Computed values

Crystal	Symmetry	Case	Method	Theoretical band gap [eV]	experiment
β-silicon carbide	-	-	HLE16	2.10	band gap 2.2 eV (β (cubic, diamond-type))
TaCr7	I4/mmm	-	HSE06 hybrid DFT	0.00	-
K2Li4LaAcAs4	C2/m	+1% biaxial strain in the (001) plane	HISS+SOC	1.60	-
triclinic SnAlNaTeSe<sub>3</sub>	P1, No. 1	at 2 GPa	HSE12	2.93	-
hexagonal Sr<sub>3</sub>Na<sub>3</sub>AsSb<sub>2</sub>	P-62m, No. 189	at 6 GPa	r2SCAN meta-GGA	1.43	-
tetragonal Ir<sub>2</sub>WTiY	I-4m2, No. 119	-	HSE12	0.00	-
rhombohedral CuFeSr<sub>2</sub>O<sub>6</sub>	R-3, No. 148	on the lattice of Sr2FeAuO6	AM05	0.00	-
orthorhombic RuMo	Pmma, No. 51	-	HSEsol	0.00	Mo0.5Ru0.5 (alloy): band gap 0 eV (a metal, no gap)
monoclinic Al<sub>2</sub>InNP<sub>2</sub>	Cm, No. 8	-	HISS	1.15	-
orthorhombic GaSrCaSi	Amm2, No. 38	-	DFT-LDA	0.00	-
In4NPAs2	R3m	-	DFT-LDA	0.00	-
Ga3AlP2As2	Fmm2	+5.4% shear strain between [010] and [001]	r2SCAN+D3(BJ)-ATM	1.21	-
tetragonal Al<sub>2</sub>Ag<sub>2</sub>La	I4/mmm, No. 139	-	HISS	0.00	-
ZnCdBr4	P2221	-	DD-RSH-CAM	5.60	-
orthorhombic Sn<sub>2</sub>Cu	Pnnm, No. 58	-	DFT (PBEsol)	0.00	-
monoclinic GaCdAuTe<sub>3</sub>	Cm, No. 8	-	HSE06 hybrid DFT	0.20	-
orthorhombic MnTi<sub>2</sub>B<sub>2</sub>	Cmmm, No. 65	-	DFT (PBEsol)	0.00	-
hexagonal HfSSe	P6<sub>3</sub>mc, No. 186	-	rVV10	0.75	-
trigonal Ge<sub>5</sub>Si<sub>2</sub>C	P3m1, No. 156	-0.75% uniaxial strain along [11-20]	HSE06 hybrid DFT	0.00	-
tetragonal HgNaSbS<sub>4</sub>	I-4, No. 82	-	evGW0@r2SCAN	3.32	-
Zr3S4Se2	P3m1	-	evGW0@PBEsol	1.48	-
cubic Cu<sub>7</sub>Au	Fm-3m, No. 225	-	r2SCAN meta-GGA	0.00	-
Ba2RhPd	R3m	+0.75% uniaxial strain along [1-100]	HISS+SOC	0.00	-
AgCuAl2Te4	I-42m	-	HSE06 hybrid DFT	1.47	-